Simulation summary

When a Cl atom (bonded to B; one of 3 alike) of intact adsorbed BCl3 on amorphous Si₃N₄ with NH₂ and NH surface densities of 4.3 and 4.3 nm⁻², respectively (coverage 0.86 per nm²) is calculated with r2SCAN ΔSCF on r2SCAN+rVV10 geometries (remark: its lab check passed, but had no case like this; one small patch, and a learned potential made the glass; the surface is metastable, as it has a lower form), the core-level Cl 2p3/2 binding energy (from the vacuum level of the adsorbate-free surface, calibrated to one measured line) is 202.86 eV. When a single gas-phase pair of neutral Li and Te atoms (lowest electronic state found) is calculated with scalar-relativistic r2SCAN, the highest occupied orbital energy (0.35 Å apart) is -4.05 eV, the highest occupied orbital energy (0.4 Å apart) is -3.35 eV, the highest occupied orbital energy (0.45 Å apart) is -2.80 eV, the highest occupied orbital energy (0.5 Å apart) is -3.22 eV, the highest occupied orbital energy (0.6 Å apart) is -4.96 eV and the highest occupied orbital energy (0.7 Å apart) is -5.26 eV. We ran HSE06 at r2SCAN's lattice on Sn on Si's site next to interstitial N in diamond cubic Si (Fd-3m) (charge 0, Cs symmetry) and found that its mean distance from N to 3 Si neighbours (for the defect's N, 64-site cell, one k-point) is 1.741 Å. We ran r2SCAN on the 180° domain boundary on (314̄0) in wurtzite AlN (an IDB* with a kink every 3½ cells, whose step moves those kinks, at +5% biaxial strain across the polar axis) (remark: not checked against measurements) and found that its wall energy is 209.4 mJ/m², its barrier for the whole wall to move one step is 84.2 mJ/m² and its change in polarization across the wall is 223.0 μC/cm². We ran HSE06 on a Ni atom occupying a Ga lattice site in GaN (charge -1, spin 1, about C1 symmetry, nucleus: Ga with 4 N at 1.90 to 1.96 Å, 3.17 Å from the atom with the most spin) and found that its quadrupole coupling eQVzz/h of ⁶⁹Ga is -12.7 MHz, its field-gradient asymmetry η is 0.20, its net spin on the atom (in its Voronoi cell) is 0.002 electrons, its net s spin on the atom (in its PAW sphere) is 0.001 electrons, its net p spin on the atom (in its PAW sphere) is 0.002 electrons and its net d spin on the atom (in its PAW sphere) is 0.001 electrons. When Mg-W co-doped wurtzite AlN with 37.5% Mg and 12.5% W on the cation sites (stress-free, one quasi-random Al24Mg18W6N48 cell) is calculated with LDA (remark: not checked against measurements), the lattice constant a is 3.259 Å and the lattice constant c is 4.903 Å. When a 2-atom Al cluster on Ru(0001), with a full layer of H in fcc hollows (lowest form found, unreacted with the surface) is calculated with r2SCAN+rVV10 (remark: this method missed its lab check; rests on an intact structure that is metastable against reacting with the surface), the binding energy per atom against isolated adatoms (positive if bound) is 0.38 eV, the energy to detach one atom as an isolated adatom is 0.77 eV, the energy per atom relative to the bulk metal is 0.34 eV and the binding energy per atom against free atoms (positive if bound) is 3.39 eV. When Au in an interstitial position in Ge (charge +1, no free-carrier scattering, 1e20 defects/cm³) is calculated with r2SCAN + T-matrix and Boltzmann transport (remark: this method missed its lab check on dopants that give free carriers; rough, as an atom is too loosely held to be harmonic), the mean phonon-defect scattering rate (0.5 THz) is 0.17 ns⁻¹, the mean phonon-defect scattering rate (1 THz) is 78 ns⁻¹, the mean phonon-defect scattering rate (1.5 THz) is 130 ns⁻¹, the mean phonon-defect scattering rate (2 THz) is 93 ns⁻¹, the mean phonon-defect scattering rate (3 THz) is 71 ns⁻¹ and the mean phonon-defect scattering rate (4 THz) is 83 ns⁻¹.